A neutral Zr vacancy defect (Vac_Zr) in Hf2ZrS4Te2 (space group No. 156) (36-site supercell) was studied in HSE06+D3(BJ), where its N(E) within ~0.4 eV of EF equals 0.115 states/eV per atom.
Within PET-OMat-S (machine-learned potential), CoAuSn6 (space group R-3) is found to have a cell volume per atom of 24.8 Å³/atom.